Calculated properties

We ran HISS on the Sr₃Zn₂Sn₄(010) surface (C2/m) (9.3 Å film) (remark: doubtful: it includes the strain energy of another functional's geometry) and found that its specific surface energy is 0.67 J/m2. When ordered AgTe₀.₅S₁.₅ (Cc) is calculated with GGA-PBEsol, the formation enthalpy is -0.05 eV/atom. When the Sc₃Ir₂Zn(101) surface (P4/mmm) (9.1 Å film) is calculated with r2SCAN+D3(BJ)-ATM, the vacuum work function is 3.60 eV. We ran r²SCAN on the B_C defect in LiCoC₄O₄ (P4̄3m) (12.5% B) and found that its cell spin magnetic moment is 1 μB and its highest spin moment of any atom is 0.502 μB. When the (100) surface of AgCuAl2Te4 (I-42m) (6.1 Å film) is calculated with GGA-PBEsol, the calculated band gap is 0.60 eV. When the neutral Cr_Rh defect in Cr₂RhN (P6̄m2) (36-atom cell) is calculated with rev-vdW-DF2, the mean density of states in a window of roughly ±0.4 eV centred on E_F is 0.914 states/eV per atom. We ran GGA-PBEsol on the (11-20) surface of NaN3 (R-3m) (10.9 Å film) and found that its electron affinity χ is 1.40 eV. We ran GGA-PBEsol on Ga substituting for Hg (site 2 of 2) in CdHgZnSe3 (P1) (1 in 4) and found that its calculated energy gap between occupied and unoccupied states is 0.000 eV. When the (110) surface of CsKPdH2 (I4mm) (9.0 Å film) is calculated with HSEsol, the electron affinity χ is 1.51 eV. We ran LDA on the Mg_Cu defect in CaLaCuSe₂Te (Cmcm) (1 in 6) (remark: doubtful: it includes the strain energy of another functional's geometry) and found that its substitution energy is -0.21 eV. We ran SevenNet-0 (machine-learned potential) on the InTeS(010) surface (Cmcm) (13.8 Å film) and found that its specific surface energy is 0.36 J/m2. We ran r²SCAN on the In_Mo defect (site 1 of 3) in V₃Mo₅N₈ (P6̄m2) (20% In) and found that its mean dopant–neighbour distance over the 6 closest atoms is 2.662 angstrom and its volume change per atom is 7.772 %. When the Pb_Sn defect (3-fold site) in AgTlSn₂Cl₆ (P1) (1 in 6) is calculated with OFR2 (remark: doubtful: it includes the strain energy of another functional's geometry), the substitution energy is -0.45 eV. When a neutral Bi interstitial in Sr8ZnBi5 (I-4) (28-atom cell, from the pure elements) is calculated with r2SCAN+SOC (remark: doubtful: it includes the strain energy of another functional's geometry), the formation energy is -2.04 eV. We ran GGA-PBEsol on the (001) surface of CrPd4 (I4/m) (7.7 Å film) (remark: not the ground state) and found that its specific surface energy is 1.93 J/m2. When the Hf₂ZnC(001) surface (Cmcm) (6.7 Å film) is calculated with GGA-PBEsol, the vacuum work function is 4.06 eV.